| crystal | system | theory | remark | stable charge state for EF from EV to EC in Si0.5Ge0.5 [e] |
|---|---|---|---|---|
| regular Si-Si bond + 2 H, near the SiO2/Si0.5Ge0.5(001) interface (Si0.5Ge0.5 strained to Si) | distance from interface 1 into the Si0.5Ge0.5: 1.6 Å | HISS | one site in one model; shallow levels aren't counted; includes a wider rearrangement of the stack; its depth differs with its charge | 0.00 |